Computed values

| Compound | Case | Theory | Remark | Minimum energy thermochemically required for the reaction at 0 K [eV] |
|---|---|---|---|---|
| dissociative electron capture by gaseous AlH(OSiH$_{3}$) to give Al(OSiH$_{3}$) + H⁻ | - | B2GP-PLYP-D3(BJ)//ωB97X-D3(BJ) | not checked against measurements | 0.89 |
| reaction CF$_{3}$CH$_{2}$CH$_{3}$(g) + e⁻ → CF$_{3}$CH$_{2}$(g) + CH$_{3}$⁻(g) | parent molecule: 1,1,1-trifluoropropane | PBE0-D3(BJ)//ωB97X-D3(BJ) | not checked against measurements | 3.95 |